Q: What does r2SCAN give for substitutional nitrogen on the oxygen site in anatase O2Ti [I4_1/amd, #141] (total magnetic moment 0 μB for q = +5 and 1 μB for q = +4) (remark: it has rearranged away from the named sites; one charge is never the lowest (negative U); from an extrapolated curve; such barriers missed their lab check, and real ones can be far lower)?
A: The classical capture barrier from the configuration-coordinate curves (electron capture at charge +5) is 0.00 eV and the Marcus capture barrier (electron capture at charge +5) is 0.00 eV.

Q: What does DD-r2SCAN give for substitutional magnesium on the germanium site in alpha-quartz GeO2 [P3_121, #152] (total spin moment of 4 μB in the +2 charge state and 3 μB in the +1 charge state, with a metastable structure in the +1 charge state) (remark: it has rearranged away from the named sites; the same atoms are lower as another defect; the spin is unsure; a real capture probably passes through an excited state; such barriers missed their lab check, and real ones can be far lower)?
A: The classical capture barrier from the configuration-coordinate curves (hole capture at charge +1) is 0.17 eV and the Marcus capture barrier (hole capture at charge +1) is 0.11 eV.

Q: What does r2SCAN give for a defect pair of substitutional sulfur on the carbon site and a vacant carbon site in 4H-CSi (C_h–C_k site pair, M(q = +2) = 0 μ_B, M(q = +1) = 1 μ_B) (remark: from an extrapolated curve; such barriers missed their lab check, and real ones can be far lower)?
A: The classical capture barrier from the configuration-coordinate curves (electron capture at charge +2) is 0.32 eV.

Task: estimate the HISS result for Li on Zn's site next to N on O's site in InGaZnO4 [P2/m] (with its cations ordered, on the O site with 2 Ga + 2 Zn neighbours at a mean 1.99 Å, net spin 1 μB at charge +3 and 2 μB at charge +2, in a metastable form at charge +2) (remark: one charge is never the lowest (negative U); from an extrapolated curve; such barriers missed their lab check, and real ones can be far lower).
Answer: classical capture barrier from the configuration-coordinate curves (electron capture at charge +3) 0.06 eV, Marcus capture barrier (electron capture at charge +3) 0.07 eV and Marcus capture barrier (hole capture at charge +2) 0.40 eV

Q: What does HSE06 give for substitutional platinum on the zirconium site in monoclinic O2Zr (total spin moment of 1 μB in the -3 charge state and 0 μB in the -4 charge state, with a metastable structure in the -3 charge state) (remark: it has rearranged away from the named sites; one charge is never the lowest (negative U); such barriers missed their lab check, and real ones can be far lower)?
A: The classical capture barrier from the configuration-coordinate curves (electron capture at charge -3) is 0.01 eV and the Marcus capture barrier (electron capture at charge -3) is 0.02 eV.

Task: estimate the HISS result for a vacant tin site in rutile O2Sn [P4_2/mnm, #136] (total spin moment of 1 μB in the -1 charge state and 2 μB in the -2 charge state, with a metastable structure in the -1 charge state) (remark: may be a broken-symmetry spin state; one charge is never the lowest (negative U); such barriers missed their lab check, and real ones can be far lower).
Answer: classical capture barrier from the configuration-coordinate curves (electron capture at charge -1) 0.01 eV, Marcus capture barrier (electron capture at charge -1) 0.02 eV and Marcus capture barrier (hole capture at charge -2) 0.17 eV

Task: estimate the r2SCAN result for Ir on In's site in bixbyite In2O3 [Ia-3] (on the In site with 6 O neighbours at a mean 2.18 Å, net spin 3 μB at charge +3 and 2 μB at charge +2) (remark: one charge would lose its carrier to a band; from an extrapolated curve; such barriers missed their lab check, and real ones can be far lower).
Answer: classical capture barrier from the configuration-coordinate curves (electron capture at charge +3) 0.76 eV

Q: What does r2SCAN give for a defect pair of substitutional sulfur on the oxygen site and a vacant oxygen site in β-Ga2O3 (O sites with 3 Ga ligands, mean bond length 1.91 Å, and 4 Ga ligands, mean bond length 2.01 Å, net spin moment 0 μB when the charge is +2 and 1 μB when it is +1, metastable geometry at charge +1) (remark: one charge is never the lowest (negative U); one charge would lose its carrier to a band; from an extrapolated curve; such barriers missed their lab check, and real ones can be far lower)?
A: The classical capture barrier from the configuration-coordinate curves (electron capture at charge +2) is 0.17 eV and the Marcus capture barrier (electron capture at charge +2) is 0.19 eV.

Task: estimate the HSE06 result for a defect pair of substitutional carbon on the oxygen site and substitutional tin on the hafnium site in monoclinic HfO2 [P2_1/c, #14] (at the O site with 3 Hf neighbors (average distance 2.08 Å), spin moment 0 μB in the +2 charge state and 1 μB in the +1 charge state, with the +1 charge state in a metastable structure) (remark: it has rearranged away from the named sites; one charge is never the lowest (negative U); from an extrapolated curve; such barriers missed their lab check, and real ones can be far lower).
Answer: classical capture barrier from the configuration-coordinate curves (electron capture at charge +2) 0.01 eV

Q: What does r2SCAN give for a defect pair of substitutional indium on the zinc site and a vacant zinc site in B4 OZn (total magnetic moment 1 μB for q = 0 and 0 μB for q = -1) (remark: such barriers missed their lab check, and real ones can be far lower)?
A: The classical capture barrier from the configuration-coordinate curves (electron capture at charge 0) is 0.34 eV, the Marcus capture barrier (electron capture at charge 0) is 0.46 eV, the classical capture barrier from the configuration-coordinate curves (hole capture at charge -1) is 0.00 eV and the Marcus capture barrier (hole capture at charge -1) is 0.00 eV.

Q: What does r2SCAN give for Ge on Zn's site in zinc-blende ZnSe [F-43m] (net spin 1 μB at charge +1 and 0 μB at charge 0) (remark: such barriers missed their lab check, and real ones can be far lower)?
A: The classical capture barrier from the configuration-coordinate curves (electron capture at charge +1) is 0.19 eV, the Marcus capture barrier (electron capture at charge +1) is 0.20 eV, the classical capture barrier from the configuration-coordinate curves (hole capture at charge 0) is 0.29 eV and the Marcus capture barrier (hole capture at charge 0) is 0.19 eV.

Task: estimate the HISS result for substitutional chromium on the aluminum site in w-AlN (total magnetic moment 1 μB for q = +2 and 2 μB for q = +1) (remark: such barriers missed their lab check, and real ones can be far lower).
Answer: classical capture barrier from the configuration-coordinate curves (hole capture at charge +1) 0.13 eV and Marcus capture barrier (hole capture at charge +1) 0.13 eV

Task: estimate the DD-r2SCAN result for substitutional lanthanum on the aluminum site in α-Al2O3 (total magnetic moment 1 μB for q = +1 and 0 μB for q = 0) (remark: the carrier changes its orbital on the way; from an extrapolated curve; such barriers missed their lab check, and real ones can be far lower).
Answer: classical capture barrier from the configuration-coordinate curves (hole capture at charge 0) 0.02 eV

Q: What does r2SCAN give for substitutional nitrogen on the oxygen site in HfO4Zr [Pc, #7] (on the O sublattice with 2 Hf and 1 Zr neighbours, average bond length 2.11 Å, total magnetization 0 μB for q = +1 and 1 μB for q = 0) (remark: a lower electronic state was found; one charge is never the lowest (negative U); one vibration describes it poorly; from an extrapolated curve; such barriers missed their lab check, and real ones can be far lower)?
A: The classical capture barrier from the configuration-coordinate curves (electron capture at charge +1) is 0.03 eV.

Task: estimate the HSE06 result for the oxygen self-interstitial in rock-salt MgO (total magnetic moment 1 μB for q = +1 and 0 μB for q = 0) (remark: from an extrapolated curve; such barriers missed their lab check, and real ones can be far lower).
Answer: classical capture barrier from the configuration-coordinate curves (hole capture at charge 0) 0.08 eV and Marcus capture barrier (hole capture at charge 0) 0.10 eV

Q: What does HSE06 give for Cu on La's site in hexagonal La2O3 [P-3m1] (net spin 1 μB at charge +1 and 0 μB at charge 0) (remark: it has rearranged away from the named sites; the same atoms are lower as another defect; the host also self-traps holes; from an extrapolated curve; such barriers missed their lab check, and real ones can be far lower)?
A: The classical capture barrier from the configuration-coordinate curves (hole capture at charge 0) is 0.03 eV and the Marcus capture barrier (hole capture at charge 0) is 0.04 eV.

Task: estimate the HISS result for a defect pair of a substitutional germanium impurity and hydrogen in an interstitial position in cubic diamond (C) (total magnetic moment 0 μB for q = +1 and 1 μB for q = 0) (remark: it has rearranged away from the named sites; the pair isn't bound at some charges; from an extrapolated curve; such barriers missed their lab check, and real ones can be far lower).
Answer: classical capture barrier from the configuration-coordinate curves (electron capture at charge +1) 1.71 eV

Q: What does HISS give for C on O's site next to interstitial Li in α-quartz SiO2 [P3221] (net spin 1 μB at charge +2 and 2 μB at charge +1, in a metastable form at charge +1) (remark: one charge is never the lowest (negative U); the pair isn't bound at some charges; one vibration describes it poorly; from an extrapolated curve; such barriers missed their lab check, and real ones can be far lower)?
A: The classical capture barrier from the configuration-coordinate curves (electron capture at charge +2) is 0.07 eV and the Marcus capture barrier (electron capture at charge +2) is 0.19 eV.

Task: estimate the r2SCAN result for a defect pair of substitutional silicon on the gallium site and a vacant gallium site in α-GaN (total magnetic moment 1 μB for q = +1 and 2 μB for q = 0) (remark: the spin is unsure; may be a broken-symmetry spin state; from an extrapolated curve; such barriers missed their lab check, and real ones can be far lower).
Answer: classical capture barrier from the configuration-coordinate curves (hole capture at charge 0) 0.00 eV

Q: What does r2SCAN give for substitutional scandium on the yttrium site in cubic O3Y2 [Ia-3, #206] (Y site with 6 O ligands, mean bond length 2.28 Å, net spin moment 0 μB when the charge is 0 and 1 μB when it is -1) (remark: the host also self-traps holes; such barriers missed their lab check, and real ones can be far lower)?
A: The classical capture barrier from the configuration-coordinate curves (hole capture at charge -1) is 2.46 eV.

Task: estimate the DD-r2SCAN result for a defect pair of substitutional phosphorus on the silicon site and oxygen in an interstitial position in β-N4Si3 (total spin moment of 0 μB in the +1 charge state and 1 μB in the 0 charge state, with a metastable structure in the +1 charge state) (remark: it has rearranged away from the named sites; a lower electronic state was found; the pair isn't bound at some charges; one vibration describes it poorly; such barriers missed their lab check, and real ones can be far lower).
Answer: classical capture barrier from the configuration-coordinate curves (hole capture at charge 0) 0.49 eV